Crystal & Symmetry & Case & Theory & Remark & Result \\
\hline
magnesium hafnate & I4/mcm & - & DFT-HSE06 & - & calculated band gap 3.55 eV \\
Tm3Co2Si7 & Cmmm & - & DFT-r2SCAN & - & volumetric mass density 7.15 g cm⁻³; E_hull (compound itself excluded from the hull) 40 meV atom⁻¹; electronic density of states at the Fermi level N(EF) 0.46 per eV per atom \\
Sr2ZnTeO6 & C2/m & - & DFT-r2SCAN & - & mean atomic volume 12.6 A^3/atom \\
RhSi15C16 & Cm & - & DFT-r2SCAN & - & largest atomic magnetic moment 0.29 μB; magnetization 0.00 T; energy change from FM to the most stable non-FM ordering -3 meV per magnetic atom \\
Cs2K7 & R-3m & (10-11) surface & DFT-r2SCAN & perhaps lowered by a distortion & E_surf 0.09 J m⁻² \\
L10 MnGa & P4/mmm & (101) surface & RPBE & - & ΔE_H (RPBE) -0.14 eV; *OH adsorption energy ΔE from RPBE -0.11 eV; RPBE adsorption energy of H relative to that of OH -0.04 eV \\
RbNi2In9 & P6/mmm & (0001) face & DFT-r2SCAN & on the RbNi2In3 side of (0001), next to Ni & r²SCAN barrier height ΔE‡ for dissociating adsorbed H2 0.07 eV; final-state energy for H2 dissociation onto adjacent sites (r2SCAN) -0.14 eV \\
LiTl3O2 & C2/m & - & DFT-HSE06 & - & calculated smallest valence-to-conduction band separation at the same k-point 1.72 eV \\